DFT results

With DFT-HSE06, we obtain for Al2SiSnSr (P3m1, trigonal) a volume of 25.2 Å³ per atom.